MnFeNi2 [#47] ((001)-plane biaxial strain: +2.4%) was studied in WC (remark: not the ground state), where its density of states within about 0.2 eV of the Fermi level equals 1.295 states/eV per atom, its mean Fermi velocity equals 2.249 10⁵ m/s, its spin polarisation near the Fermi level equals 38.97 % and its largest spin moment on one atom equals 2.313 μB.
Co4GeSi3 [#146] (under 16 GPa pressure) was studied in GFN1-xTB (tight binding), where its volume equals 10.8 Å³/atom.
CrFePtAu [Pmm2] was studied in GGA-PBEsol, where its net magnetic moment equals 0.00 μB/atom.
TaNbW2S8 [#187] was studied in r2SCAN+rVV10, where its density of states within about 0.4 eV of the Fermi level equals 0.331 states/eV per atom.
Ti2Ga [#194] (under 7.5 GPa pressure) was studied in DFT-LDA (remark: without LO-TO splitting), where its highest zone-center phonon frequency equals 328 cm-1.
Within GGA-PBE, PtPd2NiSi2 [P-4m2] (-1.5% biaxial strain in the (100) plane) is found to have a calculated band gap of 0.00 eV.
Within GGA-PBEsol, rutile MgF2 [P42/mnm] is found to have a density of 3.142 g/cm³, a lattice constant a of 4.637 Å, a lattice constant c of 3.063 Å and a mean distance from the Mg site to its 6 nearest neighbours of 1.998 Å. When it is measured, the density is 3.17 g/cm³ (sellaite) and a = 4.64, c = 3.06 Å (rutile).
CaMgNb2P4 [#123] was studied in GGA-PBE, where its shear modulus (Hill average) equals 60.69 GPa, its Young's modulus (Hill average) equals 153.8 GPa, its elastic constant C11 equals 235.3 GPa, its elastic constant C12 equals 42.77 GPa, its elastic constant C13 equals 43.18 GPa and its elastic constant C33 equals 260.9 GPa.